## CoAcO3 in Ibam
r2SCAN+U results
calculated E_gap: 1.6 eV